Computed values

compound & space group & system & functional & remark & result & expt. \\
\hline
infinite-layer SrCuO$_2$ & P4/mmm & substitutional N impurity at the O site (N$_{\mathrm{O}}$), 1 in 16 & AM05 & - & density of states N(E) averaged over approximately E$_F$ ± 0.4 eV 0.370 states/eV per atom & - \\
(100) RhNi surface & I4$_1$/amd & 7.2 Å film & hybrid DFT (HSE06) & - & theoretical band gap E$_g$ 0.00 eV & - \\
(010) Sc$_6$GeS$_5$ surface & C2/m & 5.5 Å film & hybrid DFT (HSE06) & doubtful: it includes the strain energy of another functional's geometry & surface energy γ 1.05 J/m2 & - \\
nickel phosphorus triselenide & C2/m & substitutional Ge impurity at the P site (Ge$_{\mathrm{P}}$), 1 in 6 & PBEsol+DMFT & not the ground state & largest paramagnetic-state d-shell local moment at long times 1.656 Bohr magnetons; instantaneous d-shell moment (maximum over sites) 1.787 Bohr magnetons & - \\
WTi2VC4 & R3m & - & DFT (PBEsol) & without LO-TO splitting & top zone-centre optical mode 730 1/cm & - \\
CdZnGeO$_4$ & Cm & substitutional N impurity at the O site (N$_{\mathrm{O}}$) (site 4 of 8), 6.25% N & DFT (PBEsol) & - & total spin magnetic moment of the cell 1 Bohr magnetons; maximum spin magnetic moment on a single atom 0.425 Bohr magnetons & - \\
Mg2BeHg9S6Te6 & Cm & - & HSE12+SOC & - & mixing enthalpy with respect to R3m BeHg$_3$S$_2$Te$_2$ and R3m MgHg$_3$S$_2$Te$_2$ -4.692 meV per atom & - \\
BeAs$_2$ & P2$_1$/c & neutral As monovacancy (V$_{\mathrm{As}}$) (site 1 of 4), 48-atom cell, As-rich & DFT-LDA & doubtful: it includes the strain energy of another functional's geometry & E$_{form}$ 2.99 eV & - \\
(10$\bar{1}$1) strontium monoxide surface & P6$_3$/mmc & 9.0 Å film & DFT (PBEsol) & - & surface energy γ 0.99 J/m2 & - \\
(110) MgLa$_3$Al$_2$ surface & P4/mmm & 7.9 Å film & hybrid DFT (HSE06) & - & work function φ 3.14 eV & - \\
CaY$_8$ & I4/mmm & - & hybrid DFT (HSE06) & doubtful: it includes the strain energy of another functional's geometry & heat of formation 0.10 eV/atom & - \\
Hf3Zr3Co4Si6 & Amm2 & Au substituting for Co (site 2 of 2), 1 in 12 & DFT (r2SCAN) & - & substitutional energy 0.79 eV & - \\
HfTiSnS6 & Cm, monoclinic & - & r²SCAN0 & - & median photon energy of the optical transitions 6.154 eV & - \\
(100) Nb$_2$Fe surface & I4/mmm & 7.8 Å film & DFT (r2SCAN) & - & surface energy γ 2.54 J/m2 & - \\
LuAgTe2 & P-421m & (100) surface, 3.4 Å film & HISS & - & ionisation energy 5.82 eV & - \\
(10$\bar{1}$0) ScCuGe surface & P$\bar{6}$2m & 5.6 Å film & HISS & doubtful: it includes the strain energy of another functional's geometry & surface energy γ 1.86 J/m2 & - \\
Ca$_5$As$_4$P$_4$ & C2/m & substitutional Sn impurity at the As site (Sn$_{\mathrm{As}}$), 1 in 8 & DFT-LDA & doubtful & total spin magnetic moment of the cell 0.329 Bohr magnetons; maximum spin magnetic moment on a single atom 0.100 Bohr magnetons & - \\
Ti$_4$CuPt$_3$Al$_8$ & I4/mmm & - & MACE-MPA-0 (machine-learned potential) & - & Hill-averaged shear modulus G$_H$ 65.32 GPa; VRH-averaged elastic modulus E 170.6 GPa; highest Γ-point phonon frequency of the simulation cell 302.6 1/cm; mixing enthalpy with respect to P4/mmm TiCuAl$_2$ and P4/mmm TiPtAl$_2$ -15.91 meV per atom; Poisson's ratio (Voigt–Reuss–Hill average) 0.306; polycrystalline P-wave velocity 5.677 km s⁻¹ & - \\
MnFe$_2$Ni & P$\bar{6}$m2 & - & DFT (PBEsol) & doubtful & lowest Γ-point phonon frequency excluding acoustic modes (imaginary reported as negative) 129.1 1/cm & - \\
AgCu3 & P4/nmm & - & vdW-DF3-opt2 & - & density of states N(E) averaged over approximately E$_F$ ± 0.2 eV 0.293 states/eV per atom & - \\
(110) MgScRhPt surface & F$\bar{4}$3m & 4.5 Å film & PET-MAD-S 1.6 (machine-learned potential) & - & surface energy γ 1.52 J/m2 & - \\
Ti$_3$Pt$_2$Ga & P4/mmm & - & DFT (PBEsol) & - & density of states N(E) averaged over approximately E$_F$ ± 0.4 eV 0.908 states/eV per atom & - \\
AgAlSiSe$_4$ & I$\bar{4}$ & substitutional Hg impurity at the Ag site (Hg$_{\mathrm{Ag}}$), 1 in 5 & DFT (r2SCAN) & - & substitutional energy 1.31 eV & - \\
ZnPbTi$_4$N$_2$ & P$\bar{6}$m2 & neutral Ti monovacancy (V$_{\mathrm{Ti}}$) (site 1 of 2), 32-atom cell & r²SCAN+rVV10 & - & mean radial shift ⟨Δr⟩ of the defect's first neighbours (negative if inward) 0.097 angstrom; maximum atomic displacement in the host lattice 0.098 angstrom & - \\
Y$_2$ZrRh$_3$ & P$\bar{3}$m1 & substitutional Sr impurity at the Y site (Sr$_{\mathrm{Y}}$), 1 in 12 & PET-OMAD-S (machine-learned potential) & - & substitutional energy 1.53 eV & - \\
Hf$_2$Ti$_6$C$_5$ & Cm & neutral C monovacancy (V$_{\mathrm{C}}$) (site 1 of 4), 26-atom cell, from the pure elements & r²SCAN+SOC & doubtful: it includes the strain energy of another functional's geometry & E$_{form}$ 3.27 eV & - \\
W3Se4STe & P1 & - & rev-vdW-DF2 & - & effective mass of electrons 0.63 m0 & - \\
In$_2$AlAs$_3$ & P1 & substitutional Ga impurity at the In site (Ga$_{\mathrm{In}}$) (site 1 of 4), 1 in 12 & hybrid DFT (HSE06) & - & substitutional energy -0.22 eV & - \\
V$_2$FeNiSn$_2$ & I$\bar{4}$2d & neutral Sn monovacancy (v$_{\mathrm{Sn}}$), 24-atom cell, from the pure elements & DFT (PBEsol) & - & E$_{form}$ 4.45 eV & - \\
germanium oxide & I4/m & substitutional vanadium impurity at the Ge site, 25% V & DFT (r2SCAN) & - & total spin magnetic moment of the cell 1 Bohr magnetons; maximum spin magnetic moment on a single atom 0.887 Bohr magnetons & - \\
Fe$_5$Ge$_3$ & Im$\bar{3}$m & - & DFT (r2SCAN) & - & total magnetic moment per atom 1.40 μB/atom & Fe5Ge3 (B8_2, P63/mmc): saturation moment per atom 1 μB (0 K) \\
Ba$_3$RaF$_8$ & Pm$\bar{3}$m & - & DFT (r2SCAN) & - & bulk modulus B 60 GPa & - \\